Computed values

TlGaO2 in P-1 | r2SCAN meta-GGA | ρ: 8.32 g cm⁻³ | E_compound − E_competing phases: 78 meV per atom | cohesive energy (E_coh): 4.14 eV atom⁻¹
ScGaO3 in R-3 | DFT (PBEsol) | B_0: 201 GPa
NaAg3Ti2O6 in C2/m | HSE06 hybrid DFT | magnetic moment per atom: 0.00 μB per atom
copper(II) niobate(110) surface in P2_1/c | r2SCAN+U+rVV10 | γ_surf: 0.90 J/m^2